Calculated properties

[DFT-r2SCAN] Sr2Cu4As3P [P-4m2]: imaginary part of the interband dielectric function at 3 eV = 11, imaginary part of the interband dielectric function at 5 eV = 8.3